Computed values

Task: estimate the LDA result for Mg2Si (Fm-3m).
Answer: calculated electronic band gap 0.16 eV
As measured, it has a band gap of 0.77 eV (antifluorite, 0 K, indirect).

Task: estimate the PBEsol result for Sc2InY2N5 (C2/m).
Answer: isotropic aggregate V_S 4.476 km s⁻¹ and Debye characteristic temperature from elastic data 632.3 K

Task: estimate the GAM result for Ta2O5 (Pmmn) (+3% uniaxial strain along [010]).
Answer: elastic strain energy 7.004 meV atom⁻¹ and uniaxial tensile stress (negative in compression) 5.217 GPa

Task: estimate the PBEsol result for InAl2P2As (I-4m2) (on the lattice of GaAl2P2As).
Answer: calculated minimum direct band gap 1.570 eV

Q: What does r2SCAN+rVV10 give for Fe6BSiGe (P-6)?
A: The density of states within about 0.4 eV of the Fermi energy is 0.417 states/eV per atom, the spin polarization around the Fermi energy is -59.28 %, the largest local spin magnetic moment μ_spin is 2.506 Bohr magnetons and the formation energy referenced to the P-62m phases of Fe6BGe2 and Fe6BSi2 is -2.156 meV atom⁻¹.

Task: estimate the r2SCAN result for Pb5GeSe6 (C2/m).
Answer: calculated electronic band gap 0.53 eV

Task: estimate the HSE06 result for Ga2SeS (P2/m).
Answer: volumetric mass density 4.161 g/cm3, average nearest-neighbour interatomic distance 2.366 Å, lattice parameter a 5.761 Å, cell length b 3.762 Å, unit-cell parameter c 9.226 Å and cell angle beta (conventional cell) 91.42 degrees

Q: What does sX-LDA give for H4SnNBr3 (R3)?
A: The electron effective mass is 0.37 m_0.

Q: What does HSE06 give for AlBiO4 (Cmmm)?
A: The average volume per atom is 11.0 Å³ per atom.

Q: What does LDA give for LuAgSSe (R-3m)?
A: The formation energy is -1.21 eV per atom.

Q: What does r2SCAN give for LiAgIn2SeS3 (P1)?
A: The formation energy is -0.85 eV per atom.

Q: What does PET-OMAD-S (machine-learned potential) give for Ag2AlBSe4 (I-4)?
A: The formation energy is -0.31 eV per atom.